formula	symmetry	system	theory	remark	result
As2 Lu1 Ni4	P42/mnm, no. 136	diffusion of interstitial nickel, path: the easiest	r²SCAN on a learned potential's paths	-	migration barrier 0.98 eV
Nd3S4	I-43d	(100) surface, ending in half a plane of Nd over 2 S	r²SCAN	-	tensile surface stress averaged over directions 0.9 N/m
Al7 In1 N8	Cm, no. 8	substitutional magnesium impurity at the indium site (MgIn), μi fixed by the host's decomposition phases	r²SCAN with HSE06 band edges	further charges may be stable	formation energy with Fermi level in mid gap -0.11 eV
Ba1 F8 Sr3	Pm-3m, no. 221	substitutional vanadium impurity at the strontium site	DD-RSH-CAM	-	transition level above valence band (0/-1) 10.58 eV; transition level below conduction band (0/-1) 1.90 eV; transition level above valence band (-1/-3) 11.78 eV; transition level below conduction band (-1/-3) 0.70 eV